When an Au interstitial in wurtzite GaN [P63mc] (most favourable atomic arrangement for each defect charge) is calculated with DD-r²SCAN (remark: not checked against measurements), the relaxation volume (charge 0) is 23.9 Å³, the slope of the formation energy with tensile biaxial strain in the (001) plane (charge 0) is -512 meV/%, the slope of the formation energy with tensile strain under uniaxial stress along [100] (charge 0, minimum over orientations) is -218 meV/% and the slope of the formation energy with tensile strain under uniaxial stress along [100] (charge 0, maximum over orientations) is -131 meV/%.
We ran DD-r²SCAN on an Ir interstitial in alpha-quartz SiO2 [P3221] (most favourable atomic arrangement for each defect charge) (remark: not checked against measurements) and found that its relaxation volume (charge +2, Fermi level at the valence band top) is 11.4 Å³ and its relaxation volume (charge +2, Fermi level at the conduction band bottom) is 52.7 Å³.
When a H interstitial in cubic Rh [Fm-3m] (ground-state configuration, H adjacent to 6 Rh) is calculated with r²SCAN (remark: rough, from a coarse k-mesh), the relaxation volume is 2.5 Å³.
When Cl on Si's site in TiSi2 [Cmcm] (the 4c Si site whose nearest neighbor is Si at 2.38 Å) is calculated with r²SCAN, the relaxation volume (216-site supercell) is 8.0 Å³, the distance from the defect atom to the nearest Ti atom is 2.54 Å, the displacement of the Cl defect atom from the center of its site is 0.21 Å and the Bader charge of the Cl defect atom is -0.86 e.
When the O–Al complex (O_{i}–Al_{La}) in hexagonal La2O3 (most favourable atomic arrangement for each defect charge) is calculated with DD-r²SCAN (remark: the pair may not be bound; not checked against measurements), the relaxation volume (charge 0) is -4.1 Å³, the slope of the formation energy with tensile biaxial strain in the (001) plane (charge 0) is 211 meV/%, the slope of the formation energy with tensile strain under uniaxial stress along [100] (charge 0, minimum over orientations) is -36 meV/% and the slope of the formation energy with tensile strain under uniaxial stress along [100] (charge 0, maximum over orientations) is 79 meV/%.
We ran r²SCAN (VASP) on Re on Al's site at the coherent twin boundary on (111) in Al [Fm-3m] and found that its relaxation volume (far from the fault) is -5.7 Å³.
When vanadium at the Ga position in monoclinic ZnGaInO4 [P2/m] (cation-ordered phase, lowest-total-energy configuration at each defect charge) is calculated with r²SCAN (remark: not checked against measurements), the relaxation volume (charge +1, Fermi level at the valence band top) is 3.0 Å³ and the relaxation volume (charge +1, Fermi level at the conduction band bottom) is 6.2 Å³.
When a He interstitial in β-SiC (at the lowest point of the migration energy curve) is calculated with r²SCAN (remark: not checked against measurements), the relaxation volume (charge 0) is 3.9 Å³.
When interstitial H diffusion in orthorhombic MoN [Pnma] (at the highest saddle for diffusion within the (100) plane, H next to 1 N, host N displaced off the lattice sites) is calculated with r²SCAN (remark: rough, from a coarse k-mesh), the relaxation volume is 5.4 Å³.
When Ru at the Ni position in cubic AlNi [Pm-3m] is calculated with r²SCAN, the relaxation volume (216-site supercell) is 3.8 Å³, the distance from the defect atom to the nearest Al atom is 2.51 Å and the Bader charge of the Ru defect atom is -3.14 e.
When Nb at the Al position in α-Al2O3 (most favourable atomic arrangement for each defect charge) is calculated with r²SCAN (remark: not checked against measurements), the relaxation volume (charge 0) is 10.7 Å³.
We ran r²SCAN on substitutional O (O_Al) in the off-centre configuration in cubic AlRu [Pm-3m] (remark: it's magnetic in only some functionals) and found that its relaxation volume (216-site supercell) is -0.2 Å³, its distance from the defect atom to the nearest Al atom is 1.81 Å, its displacement of the O defect atom from the center of its site is 1.43 Å and its Bader charge of the O defect atom is -1.24 e.